Formula  Symmetry  Functional  Result
schiavinatoite (NbBO4)  -  DFT-r2SCAN  bulk modulus B0 279 GPa
monoclinic BiSnF5  #14  the RPA on the rivals' mixture (on r2SCAN's orbitals)  E_RPA(compound) − E_RPA(competing phases) 19 meV atom⁻¹
tetragonal CuAuCdO  #99  DFT-r2SCAN  mean atomic volume 13.9 Å³/atom
monoclinic YCoSi2(100) surface  #11  DFT-r2SCAN  surface energy σ 1.57 J/m²